{"compound": "trigonal HfSSe", "space_group": "P3m1, no. 156", "system": "shear strain of +3% between the [0001] and [11̄00] directions", "method": "GW (G₀W₀@LDA)", "calculated smallest direct gap [eV]": 2.239}